Crystal; Space group; Theory; Occupation n_5d per Hf atom; Centre of gravity of the occupied Hf 5d states with respect to the Fermi energy [eV]; Occupation n_5s per In atom; Centre of gravity of the occupied In 5s states with respect to the Fermi energy [eV]; Occupation n_5p per In atom; Centre of gravity of the occupied In 5p states with respect to the Fermi energy [eV]
ordered HfIn0.5Al0.5; P4/mmm, tetragonal; r²SCAN; 3.2; -1.83; 1.0; -6.30; 2.3; -3.13